Computed values

TlSr₄Al₂O₉ (space group No. 139) | r2SCAN | saturation magnetic polarisation J_s: 0.025 T | Fermi-level spin polarization: -55 %
Mg2Ge (space group P-62m) | r2SCAN | K_0: 58 GPa; vs experiment: Mg2Ge (Fm-3m): bulk modulus = 54.6 GPa (Voigt average from measured stiffnesses)
ZrCo6Zn6 (space group Immm) | r2SCAN | number of 4d electrons per zirconium atom in filled states: 3.5 | occupied Zr 4d band center relative to the Fermi level: -2.35 eV | number of 3d electrons per cobalt atom in filled states: 7.9 | occupied Co 3d band center relative to the Fermi level: -2.59 eV | number of 3d electrons per zinc atom in filled states: 10 | occupied Zn 3d band center relative to the Fermi level: -7.51 eV
Rh4Si3As (space group Pm) | r2SCAN | Fermi-level DOS projected onto Rh 4d orbitals (per eV per Rh atom): 0.21 | Fermi-level DOS projected onto Si 3p orbitals (per eV per Si atom): 0.12 | Fermi-level DOS projected onto As 4s orbitals (per eV per As atom): 0.020 | Fermi-level DOS projected onto As 4p orbitals (per eV per As atom): 0.12